Calculated properties

| formula | space group | case | functional | remark | result |
|---|---|---|---|---|---|
| La2Cu2GeSn | P-6m2 | Sb replacing Ge, 1 out of 4 | r2SCAN meta-GGA | - | average DOS within approximately ±0.4 eV of the Fermi level 0.553 states/eV per atom |
| intermetallic PdAu2Zn2 | R-3m | - | HISS | - | average DOS within approximately ±0.2 eV of the Fermi level 0.177 states/eV per atom |
| V7Zn | R-3m | neutral V vacancy (next to 13 V and 1 Zn), 32-atom cell | vdW-DF3-opt2 | - | average DOS within approximately ±0.4 eV of the Fermi level 1.274 states/eV per atom |
| intermetallic YAu5 | F-43m | neutral vacant Y site, 24-site supercell, μ_Y at the Y-rich limit | TM | doubtful: it includes the strain energy of another functional's geometry | defect formation energy 4.3 eV |